DFT results

Crystal, Space group, Case, Functional, Remark, Result
"one Ni atom on suspended single-layer 1H-MoSe2 with two vertically aligned Se vacancies, one per face", -, at its adsorption site, r²SCAN+rVV10, this method missed its lab check, distance of the atom from the monolayer mid-plane 1.77 angstrom
c-Si, -, "boron-manganese pair (B_Si–Mn_i), global-minimum configuration found for each charge state", r²SCAN, -, "minimum eigenvalue of the elastic dipole tensor P(q = +1), electron chemical potential at the VBM (positive for a defect that expands the host) -7.0 eV; intermediate principal value of the elastic dipole tensor (positive = expansive) for charge state +1, Fermi level at the VBM -4.0 eV; largest elastic dipole eigenvalue at charge +1, Fermi energy at the valence-band maximum (positive if the lattice expands) -4.0 eV"
adsorbed NH3 on clean AlN(10-10), -, "molecular adsorbate, areal density 1.08 nm⁻²", r²SCAN+rVV10, -, energy cost of deforming the surface to its adsorbed geometry 0.22 eV; energy cost of distorting the adsorbate from its free geometry to its adsorbed geometry 0.05 eV; interaction energy of adsorbate and substrate frozen in their adsorbed geometries -2.21 eV; change in nonlocal dispersion energy on adsorption -0.14 eV; ΔZPE of adsorption 0.11 eV; ω_max of the adsorbate (harmonic) 3560 cm⁻¹
amorphous oxide with a metal composition of In:Ga:Zn = 1:1:4, -, O atom (of those within 4 Å) whose 1s level changes most at an O vacancy holding one H (charge +1), r²SCAN, such values missed their lab check; a learned potential made the glass; some sites include a lasting rearrangement of the glass, "mean magnitude of the ¹⁷O quadrupolar coupling constant C_Q over 12 sites 2.92 MHz; ¹⁷O C_Q magnitude (min of 12 sites) 1.07 MHz; largest absolute ¹⁷O NQCC (C_Q) of 12 oxygen sites 5.55 MHz; ¹⁷O C_Q magnitude std. dev. (1σ, 12 sites) 1.42 MHz; mean magnitude of the ¹⁷O quadrupolar coupling constant C_Q over the 3 sites coordinated by 1 Ga and 3 Zn 3.05 MHz; mean magnitude of the ¹⁷O quadrupolar coupling constant C_Q over the 3 sites coordinated by 2 In and 2 Zn 2.44 MHz"
amorphous indium zinc oxide with an atomic In:Zn ratio of 2:1, -, "In atom (bonded to 6 O at 2.08 to 2.56 Å), non-defective cell, melt-quench realization 1", HSE06 on r²SCAN geometries, "such values missed their lab check, which had only other elements; a learned potential made the glass; the sign means little, as η is near 1", ¹¹⁵In C_Q 221 MHz
monoclinic (P21/c) ZrO2 with Sc on 6.25% of the cation sites and compensating vacancies on 1.56% of the O sites, -, "stress-free, one quasi-random Zr30Sc2O63 cell", PBEsol, not checked against measurements, energy referenced to the polar Pca21 structure -52.3 meV per formula unit
the gas-phase dissociation AsOF2⁻ → AsF2 + O⁻, -, -, ωB97M-V//ωB97X-D3(BJ), not checked against measurements, 0 K dissociation energy 5.93 eV
the gas-phase ligand exchange MoH2Cp2 + Al(C2H5)3 → MoH(C2H5)Cp2 + AlH(C2H5)2, -, -, PBE0-D3(BJ)//ωB97X-D3(BJ), not checked against measurements, reaction enthalpy ΔH_r (298 K) 70.9 kJ mol⁻¹
amorphous oxide with a metal composition of In:Ga:Zn = 10:1:1, -, "Ga atom (bonded to 5 O; 3.98 Å from the defect) at an O vacancy (charge 0; the missing O was bonded to 3 In; nearest metals In at 1.3 Å, In at 1.9 Å, In at 2.5 Å, In at 3.6 Å and In at 3.6 Å)", r²SCAN, "such values missed their lab check; a learned potential made the glass; includes a lasting rearrangement of the glass; the sign means little, as η is near 1", ⁷¹Ga C_Q -12.8 MHz; η_Q 0.90
"aqueous-phase Si–N bond cleavage by H2O, aided by H3PO4, in the SiO_xN_y model cluster Si(OSiH3)3-NHSiH3", -, "plus 3 explicit H2O, etchant conc. 1 M, proceeding associatively", LC-ωPBE-D3(BJ)/SMD//B3LYP-D4, this method missed its lab check; the change with temperature is unreliable; ωB97M-V's Si-N barriers are far below those from measured etch rates, log10(k_Eyring/s⁻¹) per bond at 80 °C with 1 mol/L etchant 2.4; log10(k_Eyring/s⁻¹) per bond at 160 °C with 1 mol/L etchant 2.4
amorphous Si3N4 surface with 4.3 NH2 nm⁻² and 4.3 NH nm⁻², -, "reaction [CH3O3S]* + Ru(EtCp)2 → EtCp* + [CH3O3S]Ru(EtCp) (Ru(EtCp)2 = bis(ethylcyclopentadienyl)ruthenium) at a full inhibitor layer of methanesulfonic acid (bound by MeSO3H + NH2* → CH3SO3* + NH3; 3.4 per nm²), less one molecule per cell,, lateral cell area 1.16 nm², under 10 Pa of gas", transition-state theory on HSE06-D3(BJ)//r²SCAN+rVV10, "not checked against measurements; from a constrained structure, not a true saddle; its edge-sharing tetrahedra may be unusually reactive; one patch of a glass that a learned potential made; the final products' energy is unknown; the slab has a lower form; with estimated vibrations", "log10(r_net / s⁻¹) per site at 150 °C, competing reactions neglected -56.4; log10(r_net / s⁻¹) per site at 250 °C, competing reactions neglected -45.9; log10(r_net / s⁻¹) per site at 350 °C, competing reactions neglected -38.7"
gas-phase dissociation Ti(NH2)(NMe2)2 → Ti(NMe2)2 + NH2, -, -, PBE0-D3(BJ)//ωB97X-D3(BJ), not checked against measurements, ΔE_diss(0 K) 3.98 eV
elementary step chain-C6* → CCCC* + C2* on NbSi2(10-12) (Si termination), -, chain-C6: a chain of bare carbon atoms, optB88-vdW//rev-vdW-DF2, not checked against measurements, energy of reaction with all species adsorbed separately 0.01 eV
hexagonal wurtzite GaN(0001) slab between the N-terminated (111) surfaces of two TiN electrodes shorted together, -, "8 cation planes thick, rock-salt TiN strained to fit the film, abrupt single-domain model, at the interface that the polarization points away from", r²SCAN+rVV10, not checked against measurements; the electrode is strained by up to 6.6%; an electrode reconstructed, "interlayer spacing between the last cation layer of the film and the first electrode layer 2.95 angstrom; first-layer buckling of the electrode 0.00 angstrom; Bader charge per unit area of the electrode half nearer the interface 3.96 e/nm²; avg. Bader charge, outermost film N -1.63 e; maximum height of the film's N atoms above its outermost cation plane 0.65 angstrom"
HfZrO4, Pc, "Sb on Hf's site, polar orthorhombic phase, Hf and Zr in alternate (001) planes, charge -2, spin 1/2, about C1 symmetry, nucleus: Zr with 7 O at 2.13 to 2.35 Å, with the most spin", DD-PBE0 on HSE06 geometries, "hardly checked against measurements for such a metal; this charge is never the stable one; a lower, rearranged state exists; the orbital term is left out, and may be large; the isotropic part lacks core polarization", ⁹¹Zr dipolar hyperfine term T (A∥ = a_iso + 2T) -8.61 MHz
SiCl3N(C(CH3)(NCH3))(CH3)* → SiCl2N(C(CH3)(NCH3))(CH3)* + Cl* on the Ru/Si-terminated (110) surface of CsCl-type RuSi, -, -, r²SCAN+rVV10//rev-vdW-DF2, the same calculation in rev-vdW-DF2 missed its lab check, apparent activation energy relative to the gas-phase reactant 0.00 eV